Simulation summary

Crystal	Space group	System	Theory	Remark	Result
magnesium orthostannate	Pbam, no. 55	-	PET-OMat-S (machine-learned potential)	-	Debye temperature ΘD from the average sound velocity 544.6 K
Ba2TiSnO6	Pmm2, no. 25	-0.5% biaxial strain in the (010) plane	rigid-ion Morse (force field)	doubtful	atomic volume 13.4 Å3/atom